Simulation summary

Formula & Symmetry & Functional & Result \\
\hline
Ga$_{2}$BAlN$_{3}$As & Pm & MACE-MPA-0 (machine-learned potential) & Debye temperature from elastic constants 499.5 K \\
Al$_{3}$BP$_{3}$Sb & P3m1 & PET-OMat-S (machine-learned potential) & minimum optical phonon frequency ω$_{min}$ at the Γ point (imaginary modes negative) 61.46 cm⁻¹ \\
Sc$_{4}$As$_{3}$Se & Cmmm & rev-vdW-DF2 & heat of formation -1.5 eV atom⁻¹ \\
Pt5AlSn & P4/mmm & HSE06 & elastic tensor component C$_{33}$ 270.1 GPa; elastic tensor component C$_{44}$ 97.78 GPa; Poisson's ratio from the Hill-averaged bulk and shear moduli 0.332; polycrystalline longitudinal sound velocity 4.344 km/s; polycrystalline shear wave velocity 2.177 km/s; Debye temperature from elastic constants 285.0 K \\